clean Co(0001), 3-hexyne adsorbed, A = 0.84 nm² per cell | rev-vdW-DF2//r²SCAN+rVV10 (remark: this method missed its lab check on desorption) | molecular adsorption energy (negative if bound) -2.91 eV
amorphous SiO2 with 4.1 OH per nm², Mo(C6H6)2 adsorbed on a full inhibitor layer of acetic acid (bound by AcOH + OH* → C2H3O2* + H2O; 3.4 per nm²), less one molecule per cell,, 1.45 nm² cell | r²SCAN+rVV10 (remark: not checked against measurements; a structure isn't fully relaxed; one patch of a glass that a learned potential made; the slab has a lower form) | molecular adsorption energy (negative if bound) -0.58 eV
amorphous Si$_3$N$_4$ surface with 4.3 NH$_2$ nm⁻² and 4.3 NH nm⁻², MoO2Cl2 adsorbed on a full inhibitor layer of 1,2-ethanedithiol (bound by ethanedithiol + NH2* → C2H5S2* + NH3; 3.4 per nm²), A = 1.16 nm² per cell | r²SCAN+rVV10 (remark: not checked against measurements; one patch of a glass that a learned potential made; the reference layer relaxed to a lower form; the slab has a lower form) | molecular adsorption energy (negative if bound) -0.70 eV
TiN(111), with a full layer of O in the places of the next N, and H on one O in three, carrying the product of O-H* + MoO2Cl2 → O-MoO2Cl* + HCl, H2 adsorbed, A = 0.93 nm² per cell | rev-vdW-DF2//r²SCAN+rVV10 (remark: not checked against measurements; includes a surface proton's move) | molecular adsorption energy (negative if bound) 0.19 eV
clean Pt(111), tetrakis(dimethylamido)molybdenum adsorbed, A = 1.07 nm² per cell | rev-vdW-DF2//r²SCAN+rVV10 (remark: this method missed its lab check on desorption; its electronic state is in doubt) | molecular adsorption energy (negative if bound) -3.52 eV
Cu$_2$O(100) surface bearing 5.6 bridging OH groups per nm², representing the native oxide of copper, bis(ethylcyclopentadienyl)ruthenium adsorbed on a full inhibitor layer of ethanol (bound by EtOH + OH* → C2H5O* + H2O; 5.6 per nm²), A = 1.43 nm² per cell | HSE06-D3(BJ)//r²SCAN+rVV10 (remark: not checked against measurements) | molecular adsorption energy (negative if bound) -0.60 eV
amorphous MoO$_3$ surface bearing 4.1 OH groups per square nanometer, a model of the native oxide on Mo metal, MoO2Cl2 adsorbed on a full inhibitor layer of aniline (bound by aniline + OH* → C6H6N* + H2O; 2.7 per nm²), less one molecule per cell,, A = 1.46 nm² per cell | rev-vdW-DF2//r²SCAN+rVV10 (remark: not checked against measurements; a structure isn't fully relaxed; one patch of a glass that a learned potential made) | molecular adsorption energy (negative if bound) -0.87 eV
bare TiSi$_2$ (C54) (001), MoCl5 adsorbed on a full inhibitor layer of butanal (bound by butanal → C4H7O* + H*; 3.8 per nm²), A = 1.57 nm² per cell | r²SCAN+rVV10 (remark: not checked against measurements; includes a rearrangement of the surface; the inhibitors move aside, over an unknown barrier; the slab has a lower form) | molecular adsorption energy (negative if bound) -2.81 eV